Relaxed structures from a DFT study of these cases:
- tricarbonyl(trimethylenemethane)ruthenium adsorbed on a full inhibitor layer of butyl(dimethylamino)dimethylsilane (bound by SiMe2(nBu)(NMe2) → SiC8H20N* + ½ H2; 1.3 per nm²) on bare Cu(111)
- the reaction Ru(tmm)(CO)3 → Ru(tmm)(CO)2* + CO* (Ru(tmm)(CO)3 = tricarbonyl(trimethylenemethane)ruthenium) at a full inhibitor layer of butyl(dimethylamino)dimethylsilane (bound by SiMe2(nBu)(NMe2) → SiC8H20N* + ½ H2; 1.3 per nm²) on bare Cu(111)
- tricarbonyl(trimethylenemethane)ruthenium adsorbed on a full inhibitor layer of butyl(dimethylamino)dimethylsilane (bound by SiMe2(nBu)(NMe2) → SiC8H20N* + ½ H2; 1.3 per nm²), less one molecule per cell, on bare Cu(111)
- the reaction Ru(tmm)(CO)3 → Ru(tmm)(CO)2* + CO* (Ru(tmm)(CO)3 = tricarbonyl(trimethylenemethane)ruthenium) at a full inhibitor layer of butyl(dimethylamino)dimethylsilane (bound by SiMe2(nBu)(NMe2) → SiC8H20N* + ½ H2; 1.3 per nm²), less one molecule per cell, on bare Cu(111)

They can include metastable forms and reference structures, such as a clean host or a free molecule. Learned potentials proposed many of the starting structures, and made any amorphous part.

A slab (C15Cu108H26NO3RuSi), relaxed in r2SCAN+rVV10 with the first 54 atoms held:
155
Lattice="13.0813 0 0 -6.5407 11.3288 0 0 0 25" pbc="T T F"
Cu 2.907 0 6
Cu 7.267 0 6
Cu 11.628 0 6
Cu 0.727 1.259 6
Cu 5.087 1.259 6
Cu 9.448 1.259 6
Cu -1.454 2.518 6
Cu 2.907 2.518 6
Cu 7.267 2.518 6
Cu 0.727 3.776 6
Cu 5.087 3.776 6
Cu 9.448 3.776 6
Cu -1.454 5.035 6
Cu 2.907 5.035 6
Cu 7.267 5.035 6
Cu -3.634 6.294 6
Cu 0.727 6.294 6
Cu 5.087 6.294 6
Cu -1.454 7.553 6
Cu 2.907 7.553 6
Cu 7.267 7.553 6
Cu -3.634 8.811 6
Cu 0.727 8.811 6
Cu 5.087 8.811 6
Cu -5.814 10.07 6
Cu -1.453 10.07 6
Cu 2.907 10.07 6
Cu 1.454 0 8.056
Cu 5.814 0 8.056
Cu 10.174 0 8.056
Cu -0.727 1.259 8.056
Cu 3.634 1.259 8.056
Cu 7.994 1.259 8.056
Cu 1.454 2.518 8.056
Cu 5.814 2.518 8.056
Cu 10.174 2.518 8.056
Cu -0.727 3.776 8.056
Cu 3.634 3.776 8.056
Cu 7.994 3.776 8.056
Cu -2.907 5.035 8.056
Cu 1.454 5.035 8.056
Cu 5.814 5.035 8.056
Cu -0.727 6.294 8.056
Cu 3.634 6.294 8.056
Cu 7.994 6.294 8.056
Cu -2.907 7.553 8.056
Cu 1.454 7.553 8.056
Cu 5.814 7.553 8.056
Cu -5.087 8.811 8.056
Cu -0.727 8.811 8.056
Cu 3.634 8.811 8.056
Cu -2.907 10.07 8.056
Cu 1.454 10.07 8.056
Cu 5.814 10.07 8.056
Cu 4.356 0.001 10.091
Cu 6.525 1.248 10.102
Cu 10.885 1.244 10.089
Cu 2.182 1.267 10.111
Cu -0.009 2.507 10.086
Cu 4.348 2.508 10.13
Cu 8.693 2.506 10.102
Cu -2.175 3.779 10.116
Cu 2.175 3.753 10.118
Cu 6.53 3.764 10.099
Cu -0.008 5.024 10.08
Cu 4.359 5.019 10.097
Cu 8.737 5.042 10.126
Cu -2.196 6.264 10.139
Cu 6.537 6.284 10.079
Cu 0.008 7.526 10.096
Cu 4.332 7.539 10.112
Cu 8.732 7.515 10.132
Cu -2.191 8.797 10.069
Cu 2.185 8.783 10.113
Cu 6.539 8.795 10.085
Cu -4.371 10.066 10.079
Cu -0.003 10.062 10.078
Cu 4.353 10.052 10.097
Cu 2.17 11.315 10.084
Cu 6.53 11.313 10.083
Cu 2.164 6.279 10.151
Cu 0.703 1.227 12.108
Cu 9.425 1.235 12.126
Cu 11.61 2.464 12.103
Cu 0.712 3.737 12.104
Cu 9.429 3.745 12.104
Cu 2.917 4.999 12.123
Cu 7.274 5.035 12.091
Cu 5.109 6.285 12.095
Cu 7.254 7.548 12.118
Cu -1.461 7.588 12.06
Cu -3.655 8.828 12.09
Cu 0.71 8.817 12.113
Cu 5.095 8.807 12.125
Cu -1.454 10.05 12.082
Cu 2.904 10.074 12.125
Cu 7.256 10.057 12.126
Cu -3.661 11.306 12.108
Cu 0.731 11.305 12.117
Cu 5.078 11.306 12.123
Cu 5.088 1.207 12.171
Cu 7.237 2.498 12.175
Cu 5.092 3.771 12.174
Cu -1.437 4.996 12.206
Cu 0.671 6.253 12.192
Cu 2.896 7.533 12.233
Cu 2.896 2.498 12.266
Cu -3.618 6.296 12.36
C -0.522 5.351 13.997
C 2.787 7.492 14.052
H 0.005 6.286 14.261
Ru 4.549 2.452 14.426
H 9.6 3.43 14.354
H 0.115 4.538 14.371
H -3.552 8.589 14.45
H -1.225 2.389 14.474
H 7.35 3.309 14.51
H 5.68 5.199 14.466
N -3.284 6.485 14.55
H -1.861 8.071 14.514
C 4.638 0.584 14.644
C 2.671 2.61 14.586
H 9.828 0.959 14.715
H 5.553 11.206 14.747
H 7.771 7.002 14.827
H 8.103 5.268 14.914
C -2.864 7.859 14.896
O -1.814 10.83 15.043
O 1.612 2.727 15.051
C 5.05 4.593 15.109
Si -2.028 5.302 15.098
C 6.68 2.783 15.181
C 10.244 3.62 15.231
C 8.484 6.251 15.182
O 2.716 7.455 15.195
C 11.219 2.453 15.374
H 4.191 5.098 15.533
C 10.515 1.115 15.563
H 7.094 1.902 15.657
C 4.942 11.275 15.655
C 5.646 3.518 15.84
H 4.418 10.324 15.772
H -2.865 8.016 15.981
H 9.564 3.641 16.093
H -1.167 2.624 16.205
H 8.544 6.325 16.278
H 12.168 0.066 16.499
H 9.884 1.162 16.459
C 4.741 2.726 16.608
C -1.497 5.792 16.831
H -0.921 6.719 16.847
H 5.115 1.844 17.114
H 3.876 3.201 17.054
H -0.854 5.005 17.234
H -2.344 5.903 17.514

A slab (C8Cu108H20NSi), relaxed in r2SCAN+rVV10 with the first 54 atoms held:
138
Lattice="13.0813 0 0 -6.5407 11.3288 0 0 0 25" pbc="T T F"
Cu 2.907 0 6
Cu 7.267 0 6
Cu 11.628 0 6
Cu 0.727 1.259 6
Cu 5.087 1.259 6
Cu 9.448 1.259 6
Cu -1.454 2.518 6
Cu 2.907 2.518 6
Cu 7.267 2.518 6
Cu 0.727 3.776 6
Cu 5.087 3.776 6
Cu 9.448 3.776 6
Cu -1.454 5.035 6
Cu 2.907 5.035 6
Cu 7.267 5.035 6
Cu -3.634 6.294 6
Cu 0.727 6.294 6
Cu 5.087 6.294 6
Cu -1.454 7.553 6
Cu 2.907 7.553 6
Cu 7.267 7.553 6
Cu -3.634 8.811 6
Cu 0.727 8.811 6
Cu 5.087 8.811 6
Cu -5.814 10.07 6
Cu -1.453 10.07 6
Cu 2.907 10.07 6
Cu 1.454 0 8.056
Cu 5.814 0 8.056
Cu 10.174 0 8.056
Cu -0.727 1.259 8.056
Cu 3.634 1.259 8.056
Cu 7.994 1.259 8.056
Cu 1.454 2.518 8.056
Cu 5.814 2.518 8.056
Cu 10.174 2.518 8.056
Cu -0.727 3.776 8.056
Cu 3.634 3.776 8.056
Cu 7.994 3.776 8.056
Cu -2.907 5.035 8.056
Cu 1.454 5.035 8.056
Cu 5.814 5.035 8.056
Cu -0.727 6.294 8.056
Cu 3.634 6.294 8.056
Cu 7.994 6.294 8.056
Cu -2.907 7.553 8.056
Cu 1.454 7.553 8.056
Cu 5.814 7.553 8.056
Cu -5.087 8.811 8.056
Cu -0.727 8.811 8.056
Cu 3.634 8.811 8.056
Cu -2.907 10.07 8.056
Cu 1.454 10.07 8.056
Cu 5.814 10.07 8.056
Cu 2.176 1.248 10.092
Cu 6.533 1.244 10.097
Cu 10.889 1.243 10.09
Cu -0.004 2.51 10.095
Cu 4.355 2.508 10.097
Cu 8.713 2.505 10.088
Cu -2.175 3.781 10.119
Cu 2.169 3.767 10.104
Cu 6.538 3.763 10.093
Cu -0.01 5.025 10.097
Cu 4.356 5.022 10.093
Cu 8.729 5.045 10.14
Cu -2.199 6.267 10.146
Cu 2.154 6.275 10.126
Cu 6.533 6.281 10.094
Cu 0 7.528 10.097
Cu 4.35 7.535 10.096
Cu 8.729 7.517 10.138
Cu -2.19 8.802 10.08
Cu 2.176 8.794 10.094
Cu 6.536 8.797 10.091
Cu -4.373 10.063 10.087
Cu -0.006 10.057 10.091
Cu 4.352 10.051 10.096
Cu -2.188 11.322 10.094
Cu 2.169 11.309 10.094
Cu 6.532 11.316 10.092
Cu 0.725 1.229 12.128
Cu 5.077 1.246 12.139
Cu 9.43 1.223 12.124
Cu 2.902 2.498 12.139
Cu 7.253 2.497 12.132
Cu 11.622 2.459 12.103
Cu 0.734 3.738 12.138
Cu 9.431 3.735 12.108
Cu 5.079 3.756 12.138
Cu 2.914 5.012 12.133
Cu 7.242 5.012 12.122
Cu 5.074 6.275 12.136
Cu 2.891 7.53 12.141
Cu 7.24 7.539 12.12
Cu -1.456 7.598 12.073
Cu -3.653 8.829 12.101
Cu 0.728 8.808 12.131
Cu 5.07 8.785 12.136
Cu 2.897 10.046 12.134
Cu -1.457 10.077 12.123
Cu 7.254 10.05 12.13
Cu -3.643 11.321 12.134
Cu 0.716 11.313 12.139
Cu 5.079 11.293 12.125
Cu -1.425 4.999 12.206
Cu 0.7 6.272 12.203
Cu -3.627 6.282 12.355
C -0.571 5.3 14.022
H -0.035 6.227 14.289
H 9.552 3.314 14.37
H 0.069 4.479 14.38
H -1.229 2.338 14.468
N -3.373 6.384 14.539
H -3.714 8.477 14.492
H -2.006 8.015 14.584
H 9.878 0.847 14.71
H 8.036 5.104 14.809
H 7.662 6.831 14.8
H 5.648 11.176 14.764
C -3.011 7.761 14.936
Si -2.094 5.225 15.099
C 8.388 6.083 15.134
C 10.21 3.526 15.231
C 11.216 2.385 15.371
C 10.554 1.026 15.56
C 5.018 11.218 15.66
H 4.523 10.249 15.754
H -3.045 7.882 16.026
H 9.546 3.537 16.105
H -1.175 2.576 16.203
H 8.427 6.109 16.232
H 12.221 0.02 16.52
H 9.917 1.054 16.451
C -1.606 5.726 16.842
H -1.039 6.658 16.868
H -0.966 4.947 17.264
H -2.468 5.832 17.505
